{"formula": "PtTa5", "sg": "C2/m, No. 12", "xc": "r²SCAN+SOC", "volume [Å3/atom]": 17}